Computed values

1. tetragonal NaAcO2 in I4_1/amd, ion: Na, by: vacancy: the learned potential PET-MAD (on structures that it relaxed and DFT didn't) migration barrier for Na by vacancies, by a learned potential 0.58 eV, migration barrier for Na by vacancies in all three directions, by a learned potential 0.58 eV
2. orthorhombic Na2CdS2 in Iba2, ion: Na, by: vacancy, directions: 1: a learned potential (on structures that it relaxed and DFT didn't) migration barrier for Na by vacancies, by a learned potential 0.06 eV
3. hexagonal sodium sulfide in P-62m, ion: Na, by: vacancy, directions: 1: a learned potential (on structures that it relaxed and DFT didn't) migration barrier for Na by vacancies, by a learned potential 0.12 eV
4. orthorhombic NaBeH3 in P2_12_12_1, ion: Na, by: vacancy: the learned potential PET-MAD (on structures that it relaxed and DFT didn't) migration barrier for Na by vacancies, by a learned potential 0.30 eV, migration barrier for Na by vacancies in all three directions, by a learned potential 0.37 eV